Q: What does HSE06 with spin–orbit coupling give for electrons in Sr3SnSe4 in Pmm2?
A: The maximum power factor divided by relaxation time at room temperature is 4.5 ×10¹⁰ W/(m K² s), the maximum power factor divided by relaxation time at 600 K is 8.9 ×10¹⁰ W/(m K² s) and the maximum power factor divided by relaxation time at 900 K is 17 ×10¹⁰ W/(m K² s).

Task: estimate the r2SCAN with spin–orbit coupling result for electrons in CuHg2GaTe4 in I-42m (remark: The undoped crystal's own electrons and holes change the coefficient by 10 μV/K or more up to 10¹⁸ per cm³ at 300 K, up to 10¹⁸ at 600 K and up to 10¹⁹ at 900 K, and the second set's often at heavier doping and lower temperature too. Those values hang on the gap, and on giving electrons and holes the same relaxation time. r2SCAN usually makes a gap too narrow).
Answer: maximum power factor divided by relaxation time at room temperature 0.62 ×10¹⁰ W/(m K² s), maximum power factor divided by relaxation time at 600 K 3.9 ×10¹⁰ W/(m K² s) and maximum power factor divided by relaxation time at 900 K 12 ×10¹⁰ W/(m K² s)

Task: estimate the r2SCAN with spin–orbit coupling result for electrons in PtGe2Te2Se2 in C2/m (remark: The undoped crystal's own electrons and holes change the coefficient by 10 μV/K or more up to 10¹⁸ per cm³ at 300 K, up to 10¹⁹ at 600 K and up to 10²⁰ at 900 K, and the second set's often at heavier doping and lower temperature too. Those values hang on the gap, and on giving electrons and holes the same relaxation time. r2SCAN usually makes a gap too narrow. HSE06 gives these bands a gap of 0.40 eV).
Answer: maximum power factor divided by relaxation time at room temperature 12 ×10¹⁰ W/(m K² s), maximum power factor divided by relaxation time at 600 K 38 ×10¹⁰ W/(m K² s) and maximum power factor divided by relaxation time at 900 K 59 ×10¹⁰ W/(m K² s)

Task: estimate the r2SCAN with spin–orbit coupling result for hole transport in cadmium monosulfide (CdS) in R3m, no. 160.
Answer: maximum power factor divided by relaxation time at room temperature 12 ×10¹⁰ W/(m K² s), maximum power factor divided by relaxation time at 600 K 30 ×10¹⁰ W/(m K² s) and maximum power factor divided by relaxation time at 900 K 52 ×10¹⁰ W/(m K² s)

Q: What does r2SCAN with spin–orbit coupling give for negative charge carriers (e⁻) in palladium diphosphide (PdP2) in C2/c, no. 15 (remark: The undoped crystal's own electrons and holes change the coefficient by 10 μV/K or more up to 10¹⁸ per cm³ at 600 K and up to 10¹⁹ at 900 K, and the second set's often at heavier doping and lower temperature too. Those values hang on the gap, and on giving electrons and holes the same relaxation time. r2SCAN usually makes a gap too narrow. HSE06 gives these bands a gap of 0.99 eV)?
A: The maximum power factor divided by relaxation time at room temperature is 18 ×10¹⁰ W/(m K² s), the maximum power factor divided by relaxation time at 600 K is 51 ×10¹⁰ W/(m K² s) and the maximum power factor divided by relaxation time at 900 K is 87 ×10¹⁰ W/(m K² s).

Q: What does r2SCAN with spin–orbit coupling give for negative charge carriers (e⁻) in NbBaO2N in P4mm, no. 99?
A: The maximum power factor divided by relaxation time at room temperature is 9.4 ×10¹⁰ W/(m K² s), the maximum power factor divided by relaxation time at 600 K is 23 ×10¹⁰ W/(m K² s) and the maximum power factor divided by relaxation time at 900 K is 35 ×10¹⁰ W/(m K² s).

Q: What does r2SCAN with spin–orbit coupling give for hole transport in antiperovskite Sr3SbN in Pm-3m, no. 221 (remark: The undoped crystal's own electrons and holes change the coefficient by 10 μV/K or more up to 10¹⁸ per cm³ at 600 K and up to 10¹⁹ at 900 K, and the second set's often at heavier doping and lower temperature too. Those values, of which some even have their sign reversed, hang on the gap, and on giving electrons and holes the same relaxation time. r2SCAN usually makes a gap too narrow. HSE06 gives these bands a gap of 0.86 eV)?
A: The maximum power factor divided by relaxation time at room temperature is 5.7 ×10¹⁰ W/(m K² s), the maximum power factor divided by relaxation time at 600 K is 20 ×10¹⁰ W/(m K² s) and the maximum power factor divided by relaxation time at 900 K is 42 ×10¹⁰ W/(m K² s).

Q: What does HSE06 with spin–orbit coupling give for negative charge carriers (e⁻) in Ba2SiSe3S in P21/m, no. 11?
A: The maximum power factor divided by relaxation time at room temperature is 6.9 ×10¹⁰ W/(m K² s), the maximum power factor divided by relaxation time at 600 K is 19 ×10¹⁰ W/(m K² s) and the maximum power factor divided by relaxation time at 900 K is 32 ×10¹⁰ W/(m K² s).